First-principles data

crystal	case	functional	length of the newly formed V-O bond in the product [Å]
silanol-terminated SiO2(101) in the α-cristobalite structure, αOH = 4.9 OH/nm² (single silanols only)	reaction O-H* + VO(OiPr)3 → O-VO(OiPr)2* + iPrOH (first ligand exchange), A = 1.63 nm² per surface cell	r2SCAN+rVV10	1.79